We ran PBEsol ΔSCF on r2SCAN+rVV10 geometries on a surface Mo atom (bonded to 2 O and 10 Mo, and to Cl of the adsorbate; 1.1 Å below the adsorbate-free surface's top heavy atom) beside reacted SiMe3Cl (split into C3H9Si (on O) and Cl (on Mo)) on Mo(110), with half a layer of O in threefold hollows (2×1) (coverage 0.89 per nm²) (remark: its lab check passed, but had no case like this; other products may be lower) and found that its core-level Mo 3d5/2 binding energy (from the Fermi level, calibrated to one measured line) is 228.27 eV and its core-level Mo 3d5/2 binding-energy shift (relative to the substrate's own line) is 0.37 eV.